First-principles data

At the r2SCAN+rVV10 level, the band of the C-C stretch of CH bonded to two C and Ru (the lower in wavenumber of 2 such; one mode per cell) at the reacting site after the step O-H* + RuCpEt(CO)2 → O-Ru(C5H5)(CO)2* + C2H6 on SiO₂(101) (α-cristobalite, 4.9 single silanols/nm²) (1.6 nm² cell) (remark: not checked against measurements; the product may have lower forms) shows an infrared intensity (per cell, field normal to the surface) of 0.9 km/mol.